First-principles data

MnTiO2(OH)2 (Fdd2, #43) by r²SCAN+U => largest site-resolved magnetic moment 4.19 μ_B, magnetization 0.00 T, energy by which FM order is favored over the best competing order -19 meV per magnetic atom
KTmAgO2 (R3m, #160) by DFT (r2SCAN) => ΔEf -2.17 eV/atom
CaAl5P3 (P21/m, #11) by DFT (r2SCAN) => volumetric mass density 2.38 g/cc, cohesive energy 3.94 eV/atom, DOS(EF) 0.149 per eV per atom
Mg3BeO4 (Cm, #8) by hybrid DFT (HSE06) => ΔE vs. competing phases 51 meV/atom
CaLa2IrO6 (P21/m, #11) by r²SCAN+rVV10 => volumetric mass density 6.94 g/cc, ΔE vs. competing phases 38 meV/atom, cohesive energy 6.35 eV/atom, DOS(EF) 0.12 per eV per atom
CsNiO2 (P41212, #92) by hybrid DFT (HSE06) => atomic volume 17.9 A^3/atom
TaCo4Ge4 (C2/m, #12) by DFT (r2SCAN) => ΔEf 0.01 eV/atom
MgRuO4 (I41md, #109) by DFT (r2SCAN) => ΔEf -1.57 eV/atom